{"formula": "GaAl3PSb3", "sg": "Pm", "xc": "r²SCAN", "lattice constant a [angstrom]": 6.954, "b-axis length [angstrom]": 4.218, "c lattice constant [angstrom]": 7.309}
{"formula": "Al₃B₃N₃SbP₂", "sg": "P31m", "xc": "vdW-DF3-opt2", "harmonic mean of the directional hole effective masses [m₀]": 0.443, "mixing enthalpy with respect to P3m1 AlBNP and P3m1 AlBNSb [meV/atom]": -3.164}
{"formula": "lanthanum rhodium platinum telluride (La₄RhPtTe₂)", "sg": "P2/m", "case": "neutral lanthanum vacancy (next to 2 Pt, 1 Rh and 3 Te), 32-atom host supercell, chemical potentials taken from the elemental phases", "xc": "optB88-vdW", "remark": "doubtful: it includes the strain energy of another functional's geometry", "formation enthalpy [eV]": 3.45}
{"formula": "Zn3CdS4", "sg": "Pm", "xc": "HSE06", "formation energy from the elements [eV per atom]": -0.88}
{"formula": "intermetallic Y₂AuZn₇", "sg": "C222", "case": "indium dopant on a zinc site (site 2 of 5), site fraction 1/21", "xc": "HSE06", "substitution energy [eV]": -0.19}
{"formula": "Bi₂S₂Te", "sg": "R3m", "xc": "PET-OMAD-S+D3(BJ) (machine-learned potential)", "lowest zone-center optical phonon frequency (negative if imaginary) [cm-1]": 41.10}
{"formula": "lanthanum lutetium oxide", "sg": "R-3", "case": "(10-11) slab, t_film = 9.6 Å", "xc": "HSE12s", "ionisation energy [eV]": 4.96}
{"formula": "hafnium aluminum nitride (Hf₃AlN₂)", "sg": "P6₃/mmc", "case": "neutral antisite hafnium on the aluminum sublattice, 48-atom host supercell, chemical potentials taken from the elemental phases", "xc": "PBEsol", "formation enthalpy [eV]": 0.66}
{"formula": "CdGeN2", "sg": "I-42d", "case": "(110) surface, 8.6 Å film", "xc": "r²SCAN", "ionisation energy [eV]": 5.70}
{"formula": "K₃BAs₂", "sg": "C2/c", "case": "sulfur dopant on an arsenic site, site fraction 1/8", "xc": "HSE06", "substitution energy [eV]": -0.31}
{"formula": "Pb₇S₂Se₃Te₂", "sg": "P-1", "case": "neutral lithium interstitial defect, 28-atom host supercell, chemical potentials taken from the elemental phases", "xc": "optB88-vdW", "remark": "doubtful: it includes the strain energy of another functional's geometry", "formation enthalpy [eV]": -0.44}
{"formula": "lithium magnesium bismuth arsenide (Li₂Mg₂BiAs)", "sg": "P-4m2", "xc": "r²SCAN", "lattice constant a [angstrom]": 4.555, "c lattice constant [angstrom]": 6.500}